Computed values

Crystal; Case; Method; Remark; ⁷¹Ga C_Q [MHz]; EFG asymmetry parameter η
amorphous InGaZnO4 of low density (5.24 g/cm³); "Ga atom (bonded to 4 O; 2.53 Å from the defect) at an O vacancy with one H 2.1 Å away (charge -1; as H on metal; the missing O was bonded to 2 Ga and 1 Zn; the metals nearest to the vacant site are Ga at 1.4 Å, Ga at 1.4 Å, Zn at 1.9 Å, Ga at 3.8 Å and In at 3.8 Å)"; r2SCAN; "such values missed their lab check; a learned potential made the glass; metals trap two of the electrons, and in HSE06 such forms are almost never as stable as charge +1"; -15.5; 0.75